Computed values

## Al3B2 (space group Pmmm, #47), NM calculation
DFT-r2SCAN results
ΔH_f: 0.09 eV/atom

## Ru4C (space group P-3m1, #164)
DFT-r2SCAN results
ΔH_f: 0.13 eV/atom

## Be3Sb2P4 (space group P21/m, #11)
r2SCAN+rVV10 results
ΔH_f: -0.23 eV/atom

## RuSiO5 (space group P1, #1)
r2SCAN+rVV10 results
ΔH_f: -1.80 eV/atom

## LaIrSi (space group P213)
revTPSS results
ΔH_f: -0.92 eV/atom

## TeSe5 (space group C2)
r2SCAN+rVV10 results
ΔH_f: -0.01 eV/atom

## Ti2NiSr6NaO12 (space group R32, #155)
DFT-r2SCAN results
ΔH_f: -2.87 eV/atom

## MnMo2Hf (space group Cm, #8)
DFT-r2SCAN results
ΔH_f: -0.01 eV/atom

## Nb5N4 (space group Pm)
DFT-r2SCAN results
ΔH_f: -1.20 eV/atom

## Cs2NiAs2 (space group Cmcm)
DFT-r2SCAN results
ΔH_f: -0.55 eV/atom

## BaZnSbTe4 (space group P21/c)
DFT-r2SCAN results
ΔH_f: -0.79 eV/atom

## MoNa4Se5 (space group P-1, #2)
DFT-r2SCAN results
ΔH_f: -0.89 eV/atom

## ZrPbF8 (space group I-4m2, #119)
DFT-r2SCAN results
ΔH_f: -3.03 eV/atom

## Ni4Cu2Se5 (space group P63/mmc, #194)
r2SCAN+rVV10 results
ΔH_f: -0.28 eV/atom

## ScTbLa2O6 (space group P21/m, #11), NM calculation
r2SCAN+U results
ΔH_f: -3.86 eV/atom

## ScHf(CN2)2N (space group P-1)
r2SCAN+rVV10 results
ΔH_f: -1.06 eV/atom